Calculations on Au at an interstitial site in 4H-silicon carbide (net spin moment: 0 μB for charge +1, 1 μB for charge 0, metastable defect configuration for charge +1) with HISS (remark: one charge is never the lowest (negative U); such values missed their lab check) yield a Franck–Condon shift d_FC in charge state +1, from the geometry of charge state 0 of 0.78 eV, an electron–phonon coupling strength (Huang–Rhys factor) in charge state +1, from the geometry of charge state 0 of 30, an effective phonon energy at charge +1, +1/0 configuration coordinate of 23 meV, a Franck–Condon shift d_FC in charge state 0, from the geometry of charge state +1 of 0.82 eV, an electron–phonon coupling strength (Huang–Rhys factor) in charge state 0, from the geometry of charge state +1 of 31 and an effective phonon energy at charge 0, +1/0 configuration coordinate of 24 meV.